- eta-carbide Nb3Cr3C, titanium atom occupying a chromium lattice site (TiCr) (6-fold site), 1 of 12 replaced: HSE06 (remark: doubtful: the average over energy may be far from the value at the Fermi level itself, and can even change the other way) electronic DOS in a window of about ±0.4 eV centered on the Fermi energy 0.406 states/eV per atom
- TiAuZn2 (F-43m), (110) surface plane, slab thickness = 8.8 Å: r2SCAN+SOC vacuum work function 4.57 eV
- AgCuGa2Se4 (I-4): r2SCAN+D3(BJ) formation energy -0.53 eV/atom
- Mn2Au3Al (P4mm), (110) surface plane, slab thickness = 7.1 Å: PBEsol (remark: doubtful) spin polarisation in the vicinity of the Fermi level -19.52 %